DFT results

crystal & space group & case & theory & remark & result \\
\hline
MgAl2GeN4 & I-42m & - & r²SCAN & doubtful & hole effective mass mh* harmonically averaged over directions 0.739 m₀ \\
GaAlB2N4 & R3m & - & LAK & - & hole effective mass mh* harmonically averaged over directions 0.645 m₀ \\
monoclinic KLiMg₃O₄ & Cm & - & BEEF-vdW & - & hole effective mass mh* harmonically averaged over directions 3.491 m₀ \\
orthorhombic As₄Ca₂Cs₃RbSr₂ & Fmm2 & - & r2SCAN+D3(BJ) & - & hole effective mass mh* harmonically averaged over directions 0.985 m₀ \\
MgCd4Se5 & I-4m2 & - & optB86b-vdW & - & hole effective mass mh* harmonically averaged over directions 0.222 m₀ \\
trigonal Al₃As₂B₃P₄ & P3m1 & - & r2SCAN-L & - & hole effective mass mh* harmonically averaged over directions 0.382 m₀ \\
tetragonal AgFLi₂O₄S & P4̄2m & - & HSE03+SOC & - & hole effective mass mh* harmonically averaged over directions 1.331 m₀; highest Γ-point phonon frequency of the simulation cell 1129 1/cm \\
PbCd3Se2Te2 & Cm & - & r²SCAN & - & hole effective mass mh* harmonically averaged over directions 0.620 m₀; Hill shear modulus 8.21 GPa; Young's modulus E in the Hill approximation 22.58 GPa; Poisson's ratio (Hill) 0.374; longitudinal acoustic velocity (polycrystalline average) 2.611 km/s; speed of sound (shear waves, polycrystal) 1.171 km/s \\
tetragonal CsKRb₂S₂ & P4̄m2 & - & GGA-PBEsol & - & hole effective mass mh* harmonically averaged over directions 2.205 m₀; Hill shear modulus 7.47 GPa; Young's modulus E in the Hill approximation 19.62 GPa; C11 27.07 GPa; C12 14.99 GPa; C13 10.73 GPa \\
trigonal Cd₃S₄Se₂Zn₃ & P3m1 & - & GGA-PBEsol & - & hole effective mass mh* harmonically averaged over directions 0.317 m₀; Hill shear modulus 22.06 GPa; Young's modulus E in the Hill approximation 59.36 GPa; C11 92.44 GPa; C12 50.09 GPa \\
monoclinic KNaO₆Zr₂ & Cm & - & GGA-PBEsol & doubtful: two programs disagree under PBEsol & hole effective mass mh* harmonically averaged over directions 5.511 m₀ \\
monoclinic Mg₄N₆PTa & Cm & - & GGA-PBEsol & - & hole effective mass mh* harmonically averaged over directions 1.649 m₀; Hill shear modulus 64.18 GPa; Young's modulus E in the Hill approximation 166.8 GPa; Poisson's ratio (Hill) 0.299; longitudinal acoustic velocity (polycrystalline average) 7.051 km/s \\
monoclinic Cl₆FH₂La₃ & Cm & - & vdW-DF2 & doubtful & hole effective mass mh* harmonically averaged over directions 5.100 m₀ \\
trigonal CLa₂N₂O₂ & P3̄m1 & - & GGA-PBEsol & doubtful & hole effective mass mh* harmonically averaged over directions 2.357 m₀ \\
InGa5Al2O12 & P1 & - & r²SCAN & doubtful: the cell isn't fully relaxed & hole effective mass mh* harmonically averaged over directions 2.773 m₀; highest Γ-point phonon frequency of the simulation cell 761.2 1/cm; mixing enthalpy with respect to R3̄ In₃AlO₆ and R3̄ Ga₃AlO₆ 15.27 meV atom⁻¹ \\
HfAuGa & F-43m & - & rSCAN & - & hole effective mass mh* harmonically averaged over directions 0.681 m₀ \\
trigonal Cs₆OTe₂ & P3̄m1 & - & TASK & doubtful & hole effective mass mh* harmonically averaged over directions 6.297 m₀ \\
rhombohedral CMgN₂ & R3̄m & at a pressure of 16 GPa & GLLB-SC & doubtful: the differences between the cells may be largely numerical noise or rounding & hole effective mass mh* harmonically averaged over directions 1.519 m₀ \\
tetragonal AgO₄ScSn & I4̄ & - & MS1 & doubtful & hole effective mass mh* harmonically averaged over directions 4.664 m₀ \\
rhombohedral Al₄AsP₂Sb & R3m & - & r²SCAN & - & hole effective mass mh* harmonically averaged over directions 0.286 m₀ \\
orthorhombic NbO₆Rb₂Ta & Imm2 & - & r²SCAN & doubtful & hole effective mass mh* harmonically averaged over directions 1.671 m₀ \\
Na2CaPbBr6 & R3 & - & TASK & doubtful & hole effective mass mh* harmonically averaged over directions 5.493 m₀ \\
tetragonal Cs₃I₂N₆Rb & P4 & - & r²SCAN & doubtful & hole effective mass mh* harmonically averaged over directions 4.383 m₀ \\
rhombohedral As₂BeCs₂K₂ & R3̄m & - & GGA-PBEsol & - & hole effective mass mh* harmonically averaged over directions 1.398 m₀; Hill shear modulus 5.07 GPa; Young's modulus E in the Hill approximation 13.70 GPa; C11 25.40 GPa; C12 10.16 GPa; C13 8.30 GPa \\
rhombohedral RbSeTeY & R3m & - & TASK & - & hole effective mass mh* harmonically averaged over directions 0.505 m₀ \\
CsKP2O4 & C2 & - & DFT-LDA & doubtful & hole effective mass mh* harmonically averaged over directions 3.597 m₀ \\
monoclinic O₇P₂Te₂ & C2/m & - & HSE & doubtful & hole effective mass mh* harmonically averaged over directions 1.785 m₀ \\
rhombohedral Cd₃Pb₂STe₄ & R3m & - & GGA-PBEsol & doubtful: two programs disagree under PBEsol & hole effective mass mh* harmonically averaged over directions 1.684 m₀ \\
tetragonal MoO₈PbSrW & I4̄ & - & GGA-PBEsol & - & hole effective mass mh* harmonically averaged over directions 2.072 m₀; Hill shear modulus 29.38 GPa; Young's modulus E in the Hill approximation 77.70 GPa; C11 116.5 GPa; C12 66.23 GPa \\
In2ScAlAs4 & R3m & - & rev-vdW-DF2 & - & hole effective mass mh* harmonically averaged over directions 0.272 m₀ \\
tetragonal CsKSe & P4₂/mmc & - & GGA-PBEsol & - & hole effective mass mh* harmonically averaged over directions 1.754 m₀; Hill shear modulus 5.14 GPa; Young's modulus E in the Hill approximation 13.85 GPa; C11 22.98 GPa; C12 13.13 GPa \\
monoclinic HgK₂SSe₃Sn & Cm & - & DFT-LDA & doubtful & hole effective mass mh* harmonically averaged over directions 1.104 m₀ \\